Calculated properties

crystal & space group & functional & ordinary-ray index of refraction at a wavelength of 589 nm & n$_c$(589 nm) \\
\hline
Nb$_4$Co$_5$As$_5$ & I$\bar{4}$ & r2SCAN shifted to the HSE06 gap & 5.31 & 5.43 \\